Simulation summary

CaMgCo2F8 in Cmmm was studied in r²SCAN+U, where its theoretical smallest valence-to-conduction band separation at the same k-point equals 4.01 eV.

In2GaPuBr6 in R3 was studied in r²SCAN+rVV10, where its theoretical smallest valence-to-conduction band separation at the same k-point equals 1.07 eV and its theoretical energy gap including spin-orbit interaction equals 0.89 eV.